Formula, Space group, Case, Theory, Remark, Result
ordered ZnS₀.₄Se₀.₄Te₀.₂, Imm2, "(0 1 0) face, 6.0 Å thick film", GGA-PBEsol, "doubtful: the cells may differ in a second way, such as a distortion that only some of them made, so their differences needn't come from the stated change", electron affinity 3.75 eV
HfSiTe, P4/nmm, "(1 0 0) face, 3.7 Å thick film", WC, doubtful: it includes the strain energy of another functional's geometry, surface energy per unit area 1.47 J/m^2
ordered W₀.₅Mo₀.₅STe, P3m1, "substitutional phosphorus impurity at the tellurium site (site 1 of 4), 1 out of 12", PBE+D3(BJ), -, a 3.299 Å; lattice constant c 25.61 Å; ⟨d⟩ from the doped site to its 3 NNs 2.445 Å; volumetric strain based on volume per atom -1.637 %
Cs2SnBr2I4, Imm2, -, GGA-PBEsol, -, ΔH_f -1.22 eV/atom